DFT results

Calculations on AgCrF5 (P-1) with r2SCAN+U yield a calculated E<sub>g</sub>^dir of 0.76 eV. Calculations on orthorhombic HgRb<sub>2</sub>F<sub>4</sub> (#38) with DFT-HSE06 yield a calculated E<sub>g</sub>^dir of 4.43 eV and a volumetric mass density of 5.42 g/cc. With DFT-r2SCAN, we obtain for trigonal Ta<sub>4</sub>Ba<sub>5</sub>O<sub>15</sub> (#164) a calculated E<sub>g</sub>^dir of 3.64 eV. Calculations on tetragonal ordered Li<sub>3</sub>Sb<sub>0.5</sub>As<sub>0.5</sub> (#141) with r2SCANh yield a calculated E<sub>g</sub>^dir of 1.77 eV, a calculated SOC-corrected band gap of 1.54 eV, a volumetric mass density of 3.12 g/cc and an E<sub>compound</sub> − E<sub>competing</sub> phases of 25 meV per atom.